DFT results

L12 PtNi$_{3}$
functional: PBE
formation energy: -0.07 eV/atom

SrSnN$_{2}$ [P4/nmm]
functional: optB88-vdW
formation energy: -0.38 eV/atom

Na2Ga2S3Se [Pm]
functional: PBE
formation energy: -0.55 eV/atom

K$_{4}$TeO$_{5}$ [P$\bar{1}$]
functional: revPBE+D3(BJ)
remark: doubtful: it includes the strain energy of another functional's geometry
formation energy: -1.53 eV/atom